First-principles data

- Hf4PdCu [P4/mmm], (110) slab, film thickness 11.2 Å: r2SCAN meta-GGA mean nearest-neighbour distance 2.749 angstrom, z_max − z_min of the slab's atomic positions 8.887 angstrom, shortest interatomic distance 2.678 angstrom